[transition-state theory on rev-vdW-DF2//r2SCAN+rVV10] amorphous HfO2 surface bearing 6.7 OH groups per nm², reaction O-[C3H9Si]* + ZnEt2 → O-ZnEt* + [C3H9Si]Et (ZnEt2 = diethylzinc) at a full inhibitor layer of (dimethylamino)trimethylsilane (bound by SiMe3(NMe2) + H* → SiC3H9* + C2H7N; 2.5 per nm²), 1.19 nm² cell, gas at 10 Pa (remark: not checked against measurements; one patch of a glass that a learned potential made; with estimated vibrations): log10 of the net turnover frequency in s⁻¹ at 150 °C, neglecting competing reactions = -24.3, log10 of the net turnover frequency in s⁻¹ at 250 °C, neglecting competing reactions = -20.0, log10 of the net turnover frequency in s⁻¹ at 350 °C, neglecting competing reactions = -17.1